Calculated properties

Crystal	Symmetry	System	Theory	Remark	Result
GeSb$_4$S$_7$	No. 11	P on the S site (P$_{\mathrm{S}}$) (site 6 of 7), 1/28 substitution	MACE-MPA-0 (machine-learned potential)	doubtful: it includes the strain energy of another functional's geometry	substitutional energy 1.12 eV
Ba2CaRuFe2O9	P-3m1	-	GGA-PBEsol	-	cell volume per atom 11.7 Å3/atom
TaMn3	P3m1	-	PBEsol+DMFT	not the ground state	largest persistent d-electron local moment in the paramagnet 2.805 μB; largest instantaneous d-shell magnetic moment 3.186 μB
SrV2O5	P21/m	-	vdW-DF	-	calculated maximum bandgap in the neighbourhood of the Fermi energy 2.253 eV; calculated E$_{gap}$ (HOMO-LUMO) 0.666 eV
kotulskite (palladium monotelluride)	-	(10$\bar{1}$0)-oriented surface, slab thickness = 14.4 Å	r²SCAN	-	D(E) averaged from about 0.2 eV below to about 0.2 eV above E$_F$ 0.462 states/eV per atom
La$_3$Ni$_4$Ga$_2$	No. 12	(010)-oriented surface, slab thickness = 4.2 Å	DFT-LDA	-	calculated energy gap 0.00 eV
In3GaAl3As7	Imm2	neutral As vacancy (site 5 of 7), 28-atom cell	HSE	-	calculated maximum bandgap in the neighbourhood of the Fermi energy 0.362 eV; calculated E$_{gap}$ (HOMO-LUMO) 0.000 eV
Sr$_2$CdO$_3$	No. 164	(10$\bar{1}$0)-oriented surface, slab thickness = 6.1 Å	HSE	doubtful: the cells may differ in a second way, such as a distortion that only some of them made, so their differences needn't come from the stated change	ionization potential (IP) 5.25 eV
AgSe3I	Pmna	Br substituting for Se (3-fold site), 1 in 24	DFT-LDA	doubtful: it includes the strain energy of another functional's geometry	substitutional energy 0.63 eV
Ca3Ni2Zn2Sb4	P-3m1	Al substituting for Zn, 1 in 6	GGA-PBEsol	-	substitutional energy -0.17 eV
AlB2P3	Pmm2	neutral Al vacancy, 48-atom cell	r²SCAN	-	calculated E$_{gap}$ (HOMO-LUMO) 0.000 eV
Cu3Au-type Pt$_3$Sn	-	-	v2-sregTM	-	D(E) averaged from about 0.4 eV below to about 0.4 eV above E$_F$ 0.331 states/eV per atom